Mn-Ir-Pt-Ga compound MnIrPtGa [#119], point defect Co(Ir), substitution level 1/8
functional: GGA-PBEsol
a-axis lattice constant: 3.956 Å
c-axis length: 7.023 Å
average bond length at the dopant site (12 nearest neighbors): 2.662 Å
atomic volume change ΔΩ/Ω0: -0.908 %

Cs₂KNaAu₂As₂ [#6]
functional: r²SCAN
formation energy from the elements: -0.57 eV atom⁻¹

Pt-Al-In compound Pt₆AlIn [#225]
functional: HSE
bulk modulus B0: 234 GPa

Ga₅Al₂N₅P₂ [#1], neutral point defect Ga(Al) (3-fold site), 28-atom supercell
functional: AM05
calculated ε(lowest unoccupied) − ε(highest occupied): 0.000 eV

In₂GaAsSb₂ [#119]
functional: GGA-PBEsol
bulk modulus B0: 49 GPa

InGaZnO4 [R3m]
functional: HISS
calculated maximum bandgap in the neighbourhood of the Fermi energy: 4.123 eV
calculated ε(lowest unoccupied) − ε(highest occupied): 4.123 eV
measured: InGaZnO4 (phase not stated): band gap 3.4 eV

Ru2Ni [Cmcm], (001) surface, 4.2 Å film
functional: r²SCAN
electronic DOS in a window of about ±0.2 eV centered on the Fermi energy: 1.365 states/eV per atom

MgCd2Se3 [P-3m1], (10-10) surface, 3.4 Å film
functional: r²SCAN
VBM depth below vacuum: 5.46 eV

Hf-Ni-Zn-In compound Hf₂Ni₄ZnIn, thin (10-10)-oriented layer, roughly 7 angstroms thick
functional: r²SCAN
electronic DOS in a window of about ±0.2 eV centered on the Fermi energy: 0.529 states/eV per atom

ruthenium tungsten oxide (RuWO₅) [#51], point defect P(O) (next to 2 Ru), substitution level 1/20
functional: HSEsol
electronic DOS in a window of about ±0.4 eV centered on the Fermi energy: 0.142 states/eV per atom

CdInSbSe, thin (11-20)-oriented layer, ≈9-Å-thick layer with the outermost Sb substituted by P, indices in the ordered crystal's lattice basis
functional: HISS+SOC
electron affinity χ: 3.98 eV

Pd-Ag-Ga compound Pd₄Ag₃Ga [#139], (100) surface, slab thickness = 10.4 Å
functional: r²SCAN
WF: 4.66 eV